{"compound": "(110) slab in vacuum with 10 cation layers cleaved from bulk rock-salt MgO (space group Fm-3m)", "system": "2×2 supercell, 5 H2O adsorbed on each surface per 50 Å² cell", "method": "one-shot HSE06 on r2SCAN+rVV10 orbitals and geometries", "remark": "not checked against measurements", "energy relative to the bulk rock salt (Fm-3m) phase and free H2O at 0 K [meV per cation]": -74.5}